First-principles data

At the PBEsol level, MnP-type nickel monosilicide (+5.4% shear deformation between [001] and [100]) shows a density of states within about 0.2 eV of the Fermi level of 0.264 states/eV per atom, an energy relative to the unstrained cell of 15.50 meV/atom and a shear stress of 7.700 GPa.
At the r2SCAN level, K₂Au₄AsP in No. 1 (remark: doubtful: it includes the strain energy of another functional's geometry) shows an energy relative to the I-4 order of 1.369 meV/atom.